Calculated properties

r2SCAN meta-GGA run on Ga3GeCN3 (space group Pmn21, #31) finished: theoretical bandgap energy = 2.3 eV
HSE06 hybrid DFT run on Al2Mg2O5 (space group P-3m1, #164) finished: theoretical bandgap energy = 3.9 eV